formula  case  method  Ru-C distance (reacting bond in the first reactant) [Å]  Ru-C Mayer bond order (reacting bond in the first reactant)  Hirshfeld charge on the Ru in the first reactant [e]  H-I distance (reacting bond in the second reactant) [Å]  H-I Mayer bond order (reacting bond in the second reactant)
gas-phase protolysis Ru(EtCp)(dmpd) + HI → Ru(dmpd)I + EtCpH  EtCpH: 1-ethylcyclopentadiene, dmpd: 2,4-dimethylpentadienyl  ωB97X-D3(BJ)  2.18  2.23  0.34  1.61  0.99